First-principles data

- ordered Y2Te0.5S0.5Se2 (space group Cm): DFT-LDA orientationally averaged effective hole mass (harmonic average) 0.469 m_e, Y<sub>2</sub>SSe<sub>2</sub>–Y<sub>2</sub>TeSe<sub>2</sub> mixing energy (C2/m endmembers as reference) -2.780 meV per atom
- zirconium tin selenide (ZrSnSe<sub>4</sub>) (space group No. 36), 2D sheet, 3-layer-thick film: r2SCAN+D3(BJ) orientationally averaged effective hole mass (harmonic average) 0.419 m_e
- Ra<sub>2</sub>TeF<sub>2</sub> (space group No. 139): DFT (PBEsol) (remark: doubtful) orientationally averaged effective hole mass (harmonic average) 0.590 m_e
- Sc<sub>2</sub>SbAsS<sub>6</sub> (space group No. 6): HSE06+D3(BJ) orientationally averaged effective hole mass (harmonic average) 0.636 m_e, G<sub>H</sub> 23.36 GPa, VRH-averaged elastic modulus E 59.53 GPa, maximum zone-centre phonon frequency ω<sub>max</sub> of the modelled cell 368.6 cm-1, ScSbS<sub>3</sub>–ScAsS<sub>3</sub> mixing energy (P21/m endmembers as reference) 7.146 meV per atom, polycrystalline Poisson's ratio ν (Hill average) 0.274
- In<sub>2</sub>SeS (space group No. 186), 2D sheet, layer number N = 1: r2SCAN+D3(BJ)-ATM+SOC orientationally averaged effective hole mass (harmonic average) 4.677 m_e
- InMgSiN<sub>3</sub> (space group No. 9): mTASK orientationally averaged effective hole mass (harmonic average) 0.984 m_e
- magnesium hafnate (space group No. 148): DFT-LDA (remark: doubtful) orientationally averaged effective hole mass (harmonic average) 2.072 m_e
- InZnPS (space group No. 160): DFT-LDA orientationally averaged effective hole mass (harmonic average) 0.167 m_e
- K4InBr4Cl (space group I4/m): DFT (PBEsol) orientationally averaged effective hole mass (harmonic average) 1.075 m_e, K<sub>4</sub>InBr<sub>5</sub>–K<sub>4</sub>InCl<sub>5</sub> mixing energy (I4/m endmembers as reference) 4.484 meV per atom
- Ca2AlBiO6 (space group P21/c): DFT-LDA (remark: doubtful) orientationally averaged effective hole mass (harmonic average) 3.231 m_e
- Pb<sub>3</sub>TeO<sub>4</sub>I<sub>2</sub> (space group No. 38): HISS+SOC (remark: doubtful) orientationally averaged effective hole mass (harmonic average) 0.819 m_e
- Na2LiPSe4 (space group I-4): PBEsol+D3(BJ) orientationally averaged effective hole mass (harmonic average) 0.943 m_e
- BeZnTe2 (space group Cm): DFT (PBEsol) orientationally averaged effective hole mass (harmonic average) 0.274 m_e, G<sub>H</sub> 31.11 GPa, VRH-averaged elastic modulus E 78.54 GPa, polycrystalline Poisson's ratio ν (Hill average) 0.262, longitudinal sound velocity v<sub>l</sub> (polycrystalline) 4.184 km s⁻¹
- demicheleite-(Cl) (BiSCl) (space group Pnma): r2SCAN+D4 orientationally averaged effective hole mass (harmonic average) 0.814 m_e
- SnZn<sub>2</sub>SiP<sub>4</sub> (space group No. 5): r2SCAN meta-GGA orientationally averaged effective hole mass (harmonic average) 0.258 m_e, ZnSnP<sub>2</sub>–ZnSiP<sub>2</sub> mixing energy (I-42d endmembers as reference) 8.922 meV per atom
- In2TeSe (space group P63mc), sheet, 2 layers: r2SCAN+D3(BJ) orientationally averaged effective hole mass (harmonic average) 2.394 m_e
- PoSbBr (space group No. 156): r2SCAN+D3(BJ) orientationally averaged effective hole mass (harmonic average) 0.202 m_e
- calcium yttrium copper telluride (CaYCuTe<sub>3</sub>) (space group No. 11): r2SCAN meta-GGA orientationally averaged effective hole mass (harmonic average) 0.509 m_e
- Fr2NiH4 (space group I4/mmm): DFT (PBEsol) (remark: doubtful) orientationally averaged effective hole mass (harmonic average) 6.281 m_e
- NbSe2IBr (space group P-1), sheet, 2 layers: DFT-LDA (remark: doubtful) orientationally averaged effective hole mass (harmonic average) 1.581 m_e
- AgLiCdSiSe2S2 (space group P1): optB86b-vdW (remark: doubtful) orientationally averaged effective hole mass (harmonic average) 1.019 m_e
- Li<sub>2</sub>HPS<sub>4</sub> (space group No. 1): SG4 orientationally averaged effective hole mass (harmonic average) 1.507 m_e, maximum zone-centre phonon frequency ω<sub>max</sub> of the modelled cell 2351 cm-1
- GeBi<sub>2</sub>S<sub>4</sub> (space group No. 166), 2D sheet, 2-layer-thick film: optB86b-vdW (remark: doubtful) orientationally averaged effective hole mass (harmonic average) 1.281 m_e
- Ag<sub>3</sub>ScAsPO<sub>8</sub> (space group No. 8): r2SCAN meta-GGA (remark: doubtful) orientationally averaged effective hole mass (harmonic average) 4.392 m_e